Simulation summary

r2SCAN + Landauer transport gives a CsCl-type NiAl bicrystal with P-for-Al substitution at its Σ5 (210)[001] symmetric tilt boundary (solute coverage 2.73 atoms/nm²) (remark: this method missed its lab check on pure metals' clean boundaries; may not be converged) a specific resistance added to the clean boundary's of 0.030 fΩ m², a specific resistance of 0.847 fΩ m², a mean electron reflection probability of 46.3 % and a Landauer conductance per area of 0.5463 ×10¹⁵ S/m².

LAK + Landauer transport gives Al at the Σ9 (114)[1-10] symmetric tilt grain boundary in fcc Rh (substituting for Rh, 3.26 solute atoms per nm²) (remark: the same calculation in r2SCAN missed its lab check on pure metals' clean boundaries; may not be converged) a specific resistance added to the clean boundary's of 0.045 fΩ m², a specific resistance of 0.444 fΩ m², a mean electron reflection probability of 51.5 % and a Landauer conductance per area of 1.159 ×10¹⁵ S/m².

r2SCAN + Landauer transport gives Co at the Σ7(321)[1̄11] symmetric tilt GB in fcc Ir (sitting substitutionally on Ir positions, solute excess counted as 3.62 solute atoms per nm²) (remark: this method missed its lab check on pure metals' clean boundaries; what a magnetic solute adds depends strongly on the functional; may not be converged) a specific resistance added to the clean boundary's of 0.124 fΩ m², a specific resistance of 0.879 fΩ m², a mean electron reflection probability of 63.8 % and a Landauer conductance per area of 0.7255 ×10¹⁵ S/m².

PBEsol + Landauer transport predicts that H at the Σ5 (310)[001] symmetric tilt boundary in body-centred cubic W (interstitial impurity, 1.26 impurity atoms per nm²) (remark: the same calculation in r2SCAN missed its lab check on pure metals' clean boundaries; may not be converged) has a specific resistance added to the clean boundary's of 0 fΩ m², a specific resistance of 1.03 fΩ m², a mean electron reflection probability of 49.5 % and a Landauer conductance per area of 0.4802 ×10¹⁵ S/m².

LAK + Landauer transport predicts that the bcc-Mo Σ5 (001) twist grain boundary containing Ni (sitting substitutionally on Mo positions, solute excess counted as 2.01 solute atoms per nm²) (remark: the same calculation in r2SCAN missed its lab check on pure metals' clean boundaries; may not be converged) has a specific resistance added to the clean boundary's of -0.080 fΩ m², a specific resistance of 1.10 fΩ m², a mean electron reflection probability of 56.9 % and a Landauer conductance per area of 0.5151 ×10¹⁵ S/m².

LAK + Landauer transport predicts that N at the Σ9 (114)[11̄0] symmetric tilt boundary in face-centred cubic Cu (interstitial impurity, 3.69 impurity atoms per nm²) (remark: the same calculation in r2SCAN missed its lab check on pure metals' clean boundaries; a lower structure may exist; may not be converged) has a specific resistance added to the clean boundary's of 0.313 fΩ m², a specific resistance of 0.435 fΩ m², a mean electron reflection probability of 33.0 % and a Landauer conductance per area of 0.7576 ×10¹⁵ S/m².

PBEsol + Landauer transport predicts that W_Cu at the (211) twin boundary in θ-CuAl₂ (solute coverage 2.71 atoms/nm²) (remark: the same calculation in r2SCAN missed its lab check on pure metals' clean boundaries; may include another fault beside the boundary; may not be converged) has a specific resistance added to the clean boundary's of 0.268 fΩ m², a specific resistance of 1.14 fΩ m², a mean electron reflection probability of 52.8 % and a Landauer conductance per area of 0.4654 ×10¹⁵ S/m².

LAK + Landauer transport predicts that S at the (11-24)[1-100] symmetric tilt grain boundary in hcp Ru (interstitial, 1.55 solute atoms per nm²) (remark: the same calculation in r2SCAN missed its lab check on pure metals' clean boundaries; may not be converged) has a specific resistance added to the clean boundary's of -0.072 fΩ m², a specific resistance of 0.676 fΩ m², a mean electron reflection probability of 54.5 % and a Landauer conductance per area of 0.8055 ×10¹⁵ S/m².